Computed values

Pt2B (space group P63/mmc), substitutional Na impurity at the Pt site, 1 in 16 | HSE06 | density of states within about 0.4 eV of the Fermi level 0.347 states/eV per atom
ZrTiPd (space group P4/mmm), neutral missing Zr atom, 54-atom cell | r2SCAN | density of states within about 0.4 eV of the Fermi level 0.802 states/eV per atom
MnPd5Bi (space group P4/mmm) | SOGGA | density of states within about 0.4 eV of the Fermi level 0.502 states/eV per atom | spin polarisation near the Fermi level 22.45 % | largest spin moment on one atom 3.868 μB
enargite-type Cu3SbS4, substitutional Na impurity at the Sb site, 1 in 4 | HSE06 | density of states within about 0.4 eV of the Fermi level 0.343 states/eV per atom
W9Sn2Pt16 (space group Immm), close pair | HISS | density of states within about 0.4 eV of the Fermi level 0.396 states/eV per atom
Ti2InN MAX phase, substitutional As impurity at the In site, 12.5% As | r2SCAN+D3(BJ)-ATM | density of states within about 0.4 eV of the Fermi level 0.523 states/eV per atom
MgY3Pd4 (space group P4/mmm), neutral Y on the Mg site, 32-atom cell | HSE06 | density of states within about 0.4 eV of the Fermi level 0.440 states/eV per atom
1T-NbSe2 (space group P-3m1), Sc substituting for Nb, 11.1% Sc | MS2 | density of states within about 0.4 eV of the Fermi level 0.508 states/eV per atom
La4RhPtTe2 (space group P2/m), neutral Rh on the Te site (site 1 of 2), 32-atom cell | r2SCAN | density of states within about 0.4 eV of the Fermi level 0.605 states/eV per atom
B3N2As (space group P3m1) | r2SCAN | density of states within about 0.4 eV of the Fermi level 0.075 states/eV per atom
SrMgAu2Ga2 (space group P-3m1), substitutional In impurity at the Mg site, 1 in 9 | HSE06 | density of states within about 0.4 eV of the Fermi level 0.331 states/eV per atom
KTi3O6 (space group P21/m) | PBEsol | density of states within about 0.4 eV of the Fermi level 0.508 states/eV per atom | spin polarisation near the Fermi level 29.22 % | shear modulus (Hill average) 52.19 GPa | Young's modulus (Hill average) 134.1 GPa | largest spin moment on one atom 0.329 μB | Poisson's ratio (Hill average) 0.284
La2IrNi4Sb3 (space group P-4m2), neutral Ni on the Sb site (4-fold site), 30-atom cell | PBEsol | density of states within about 0.4 eV of the Fermi level 0.877 states/eV per atom
Mg5Sc3 (space group Cmmm), substitutional Zr impurity at the Sc site (14-fold site), 1 in 12 | r2SCAN | density of states within about 0.4 eV of the Fermi level 0.780 states/eV per atom
Ni2Cu2Al3 (space group R3m), substitutional Pd impurity at the Ni site (site 2 of 2), 12.5% Pd | LDA | density of states within about 0.4 eV of the Fermi level 0.532 states/eV per atom
Sc2RhGa8 (space group P4/mmm) | HSE06 | density of states within about 0.4 eV of the Fermi level 0.267 states/eV per atom